Calculated properties

r²SCAN run on tetragonal ErFe4Al9Si6 [P42/nmc], 57Fe Mössbauer spectrum finished: ⟨δ⟩ relative to α-Fe = 0.12 mm/s
r²SCAN+rVV10 run on monoclinic SnO2Se2Cl8 [C2/c] finished: effective electron mass in the b direction = 0.77 m_0, out-of-plane (⊥ ab) electron effective mass m* = 0.99 m_0, conduction-band effective mass along a = 2.8 m_0